{"formula": "CuHgPuO5", "sg": "C2/c", "xc": "r²SCAN", "saturation magnetization [T]": 0.097}
{"formula": "Sr2AuGe", "sg": "P21/m", "xc": "r²SCAN", "remark": "metallic, and in good metals electrons carry most of the heat", "bulk-to-shear modulus ratio": 1.90, "longitudinal sound velocity [km/s]": 3.34, "transverse speed of sound [km/s]": 1.86, "average sound velocity [km/s]": 2.07, "θD [K]": 199, "minimum lattice thermal conductivity κ_min [W m⁻¹ K⁻¹]": 0.41}
{"formula": "Yb4Al6PoO12", "sg": "I-43m, cubic", "xc": "r²SCAN", "Al–O nearest-neighbor distance [Å]": 1.75, "Yb–O nearest-neighbor distance [Å]": 2.29, "Yb–Po nearest-neighbor distance [Å]": 3.16}
{"formula": "Ca3ZrTa3N8", "sg": "R-3m, rhombohedral", "xc": "r²SCAN", "Ca 3d partial density of states at the Fermi level per eV per Ca atom": 0.16, "Zr 4d partial density of states at the Fermi level per eV per Zr atom": 0.093, "Ta 5d partial density of states at the Fermi level per eV per Ta atom": 0.36, "N 2p partial density of states at the Fermi level per eV per N atom": 0.057}
{"formula": "BaNb10SiO19", "sg": "P63, hexagonal", "xc": "r²SCAN", "me* in the ab plane [m_0]": 14, "c-axis electron effective mass [m_0]": 7.3}
{"formula": "Pd5Ag2Au2", "sg": "P-1", "xc": "r²SCAN", "C24 [GPa]": 14.9, "C25 [GPa]": 8.7, "C26 [GPa]": -3.7, "C34 [GPa]": -6.3, "C35 [GPa]": -17.0, "C36 [GPa]": -17.3}
{"formula": "Zr4Nb2C3As3", "sg": "C2/c, monoclinic", "xc": "r²SCAN", "average partial charge on zirconium by Bader partitioning [e]": 1.79, "average partial charge on niobium by Bader partitioning [e]": 1.50, "average partial charge on carbon by Bader partitioning [e]": -2.05, "average partial charge on arsenic by Bader partitioning [e]": -1.34}
{"formula": "Nb6WRh", "sg": "Pm-3", "xc": "r²SCAN", "Re(ε) at 633 nm": -8.0, "dielectric loss factor ε″ at 633 nm wavelength": 36}